Task: estimate the r2SCAN molecular dynamics result for the recoil ejection of Cu from the surface of initially clean Cu(111) with 9.1 F atoms added per nm² (kick along the outward normal to the Cu atom, which has 9 Cu-Cu and 2 Cu-F bonds to the surface and lies 1.33 Å below the highest atom, 0.66 nm² cell at 0 K, one trajectory after a recoil of 5.908 eV) (remark: may be off, as the trajectory didn't conserve energy well).
Answer: restoring force F acting on the recoiling Cu atom at 13.79 fs 1.74 eV/Å, restoring force F acting on the recoiling Cu atom at 25.24 fs 1.50 eV/Å, restoring force F acting on the recoiling Cu atom at 39.91 fs 0.96 eV/Å, restoring force F acting on the recoiling Cu atom at 55.65 fs 1.27 eV/Å, restoring force F acting on the recoiling Cu atom at 70.11 fs 1.38 eV/Å and restoring force F acting on the recoiling Cu atom at 89.39 fs 1.11 eV/Å